Computed values

## tetragonal Ba2Au6SiGe in No. 99
AM05 results
remark: doubtful: it includes the strain energy of another functional's geometry
energy relative to the composition-weighted average of BaAu3Ge and BaAu3Si in their P4/nmm forms: -1.756 meV/atom